DFT results

C₂MoTa in No. 160 by optB88-vdW -> density of states within about 0.2 eV of the Fermi level 0.642 states/eV per atom, mean Fermi velocity 3.631 10⁵ m/s
CHfTiW in No. 187 by r2SCAN -> density of states within about 0.2 eV of the Fermi level 0.823 states/eV per atom